{"formula": "Cu₂AlBS₄(100) surface", "sg": "I-4, no. 82", "case": "film thickness 12.7 Å", "xc": "DFT-HSE06", "remark": "doubtful: the cells may differ in a second way, such as a distortion that only some of them made, so their differences needn't come from the stated change", "surface energy [J/m2]": 1.05}